| formula | space group | system | functional | remark | log10 of the chlorine solubility (atoms per host atom) at 100 °C | log10 of the chlorine solubility (atoms per host atom) at 400 °C | log10 of the chlorine solubility (atoms per host atom) at 800 °C |
|---|---|---|---|---|---|---|---|
| Nb | Im3̄m | bound vacancy–chlorine pair, equilibrium vacancies, 1 bar Cl₂, compound formation excluded | DFT-r2SCAN | not checked against measurements | -16.0 | -10.4 | -7.7 |
| Ti₂CN | I4₁/amd | Clᵢ center, Cl_C plus the kicked-out C atom, p_Cl₂ = 1 bar, competing compounds not considered | PBEsol on rescaled r2SCAN geometries | not checked against measurements; the lowest interstitial has a host atom off its site, which may take a high barrier to reach; in the undisturbed crystal it would dissolve less, bind to vacancies much more strongly and perhaps move faster; the small cell strains the interstitial, raising its energy | -86.1 | -49.8 | -32.9 |